Simulation summary

At the r2SCAN meta-GGA level, a (110)-oriented ScAuCuGa surface in F-43m (8.9 Å film) shows a mean distance to the nearest neighbour of 2.612 Å, a distance between the film's outermost nuclei of 7.788 Å and a shortest distance between two atoms of 2.506 Å.

At the PET-OMat-S+D3(BJ) (machine-learned potential) level, a (100)-oriented tetragonal zircon bismuth vanadate surface in I41/amd (11.0 Å film) shows a surface energy of 0.53 J/m².

According to r2SCAN meta-GGA, a neutral copper monovacancy in Ba3RuCu2O9 in P-3m1 (30-atom cell) (remark: doubtful: the cells may be in different spin or electronic states, so their differences needn't come from the stated change) has a spin polarisation near the Fermi level of 60.57 % and a net spin moment of the cell of 2.934 μB.

According to DFT (PBEsol), TaCrFe2Ir12 in Pmm2 (remark: not the ground state) has an energy of formation of -0.23 eV per atom.

According to r2SCAN meta-GGA, Rb2PdSe2 in Immm has a calculated smallest direct gap of 1.605 eV.

According to r2SCAN meta-GGA, a (101)-oriented Sc5Ru4In surface in P4/mmm (9.4 Å film) has a surface energy of 2.08 J/m².

At the DFT (PBEsol) level, CoAgCu in C2/m shows an energy of formation of 0.23 eV per atom.

At the DFT (PBEsol) level, Li11PbNb4O16 in P2 shows a calculated widest gap near the Fermi level of 1.278 eV and a calculated gap between filled and empty levels of 0.316 eV.